First-principles data

HfRe3S4Te4 (space group R3m), neutral S vacancy (next to 1 Hf and 2 Re), 24-atom cell, from the pure elements by PBEsol -> formation energy 3.57 eV
CoW (10-10) (space group R-3m), slab thickness = 4.6 Å by HSE06 -> density of states within about 0.2 eV of the Fermi level 0.665 states/eV per atom, spin polarisation near the Fermi level 11.12 %, largest spin moment on one atom 1.970 μB
ordered PbS0.6Se0.4 (space group I4/mmm) by MACE-MPA-0 (machine-learned potential) -> volume 28.5 Å³ per atom
Zn7Ir3 (110) (space group C2/m), slab thickness = 14.7 Å by r2SCAN+SOC -> work function 4.37 eV
AlYCO (space group P63mc) by r2SCAN+D3(BJ) -> hole mass (harmonic mean over directions) 0.632 m_e
Zn3S2Te (100) (space group Imm2), slab thickness = 9.9 Å by HSE06 -> calculated band gap 3.12 eV
La2Rh4ZnGa3 (space group P-4m2), Al substituting for Zn, 1 in 4 by r2SCAN+rVV10 -> density of states within about 0.4 eV of the Fermi level 0.475 states/eV per atom
Ga3NiCo2 (110) (space group P4/mmm), slab thickness = 3.9 Å by PET-OMat-S (machine-learned potential) -> surface energy 1.37 J/m²
wurtzite zinc telluride, point defect Au_Zn, 1/18 substitution by r2SCAN -> substitution energy 1.64 eV
RuW2B2 (space group P4/mbm), neutral point defect V_B, calculated in a cell of 30 atoms by PBEsol -> density of states within about 0.4 eV of the Fermi level 0.613 states/eV per atom
Pd3Pt3Mo (0001) (space group P63/m), slab thickness = 11.2 Å by vdW-DF-cx -> work function 5.36 eV
Zn3Au2Nb (101) (space group P4/mmm), slab thickness = 8.3 Å by WC (remark: doubtful) -> density of states within about 0.2 eV of the Fermi level 0.515 states/eV per atom